Computed values

Formula; System; Method; Remark; Activation barrier relative to the adsorbed state [eV]
amorphous SiO2 surface bearing 4.1 OH groups per nm²; "reaction O-H* + Mo(C6H6)2 → O-Mo(C6H6)(C6H6·H)* at a full inhibitor layer of bis(dimethylamino)dimethylsilane (bound by SiMe2(NMe2)2 + H* → SiC4H12N* + C2H7N; 2.1 per nm²), simulation cell cross-section 1.45 nm²"; rev-vdW-DF2//r2SCAN+rVV10; "not checked against measurements; one patch of a glass that a learned potential made; the slab has a lower form"; 2.53
Si(100)-(2×1), with one H on each dimer atom; reaction Mo(C6H6)2 → Mo(C6H6)* + C6H6, 1.18 nm² cell; optB88-vdW//r2SCAN+rVV10; "r2SCAN+rVV10 missed its lab check on barriers; a lower path may exist; other bonds change too; the saddle covers only part of the step"; 1.57